First-principles data

formula & symmetry & theory & remark & E_mix (ref. Bi2Te3 and Bi2Se3, both R-3m) [meV per atom] \\
\hline
rhombohedral Bi4 Se3 Te3 & R-3m & DFT-LDA & doubtful: the cell and its end members may not have kept one structure & 8.311 \\
Bi4Te5Se & R3m & GFN1-xTB (tight binding) & doubtful: the cell and its end members may not have kept one structure & 1.432 \\